Simulation summary

## FrAgPuS₃ [Cmcm, orthorhombic]
r²SCAN+rVV10 results
magnetic moment per atom: 0.67 μB/atom